{"compound": "(0001) surface of β-Si3N4 terminated by NH2 (6.0 nm⁻²) and NH (6.0 nm⁻²)", "system": "etch step (*N)2(*NH)SnF + HF(g) + H2O(g) → (*N)2SnF2···*NH2 + H2O(g) (HF adding across the Sn-N back bond (to *NH), with H2O as the proton's relay; Sn in place of the reacting Si atom), simulation box with 1.50 nm² in-plane area", "method": "transition-state theory on rev-vdW-DF2//r2SCAN+rVV10", "remark": "r2SCAN+rVV10 missed its lab check on barriers; a lower path may exist", "log10(k/s⁻¹) for barrier crossing from the adsorbed state at 25 °C": -3.6, "log10(k/s⁻¹) for barrier crossing from the adsorbed state at 250 °C": 2.9, "log10(k/s⁻¹) for barrier crossing from the adsorbed state at 600 °C": 6.3}
{"compound": "clean Si(001)-2×1 with one C atom at the nearest top-layer site of the same type, not bonded to the site", "system": "reaction AsH3(g) → AsH2* + H* (dissociative adsorption) at the two atoms of one dimer (bare Si and bare Si), slab model with a 2.36 nm² lateral cell", "method": "transition-state theory on r2SCAN+rVV10", "remark": "this method missed its lab check on barriers", "log10(k/s⁻¹) from the adsorbed state at 1000 °C": 10.7}
{"compound": "AlN(10-10), outermost Al atoms each bonded to one NH2, outermost N atoms each bonded to one H", "system": "reaction N-AlEt2* + N2H4 → N-AlEt(NHNH2)* + C2H6 (co-reactant's ligand exchange; following N-H* + AlEt3 → N-AlEt2* + C2H6; the grafted Al is bonded to one N and one NH2 of the surface), slab model with a 0.93 nm² lateral cell", "method": "transition-state theory on rev-vdW-DF2//r2SCAN+rVV10", "remark": "r2SCAN+rVV10 missed its lab check on barriers", "log10(k/s⁻¹) from the adsorbed state at 100 °C": -3.6, "log10(k/s⁻¹) from the adsorbed state at 200 °C": -0.3, "log10(k/s⁻¹) from the adsorbed state at 300 °C": 2.0, "log10(k/s⁻¹) from the adsorbed state at 400 °C": 3.5}
{"compound": "silanol-terminated SiO2(101) in the α-cristobalite structure, α_OH = 4.9 OH/nm² (single silanols only)", "system": "reaction O-AlMe(OiPr)* → O-AlMe(OH)* + MeCH=CH2 (alkene elimination; following O-H* + AlMe2(OiPr) → O-AlMe(OiPr)* + CH4; the grafted Al is bonded to one O and one OH of the surface), slab model with a 1.63 nm² lateral cell", "method": "transition-state theory on r2SCAN+rVV10", "remark": "not checked against measurements", "log₁₀ of the first-order rate constant for barrier crossing at 100 °C, in s⁻¹": -12.0, "log₁₀ of the first-order rate constant for barrier crossing at 200 °C, in s⁻¹": -6.7, "log₁₀ of the first-order rate constant for barrier crossing at 300 °C, in s⁻¹": -3.2, "log₁₀ of the first-order rate constant for barrier crossing at 400 °C, in s⁻¹": -0.8}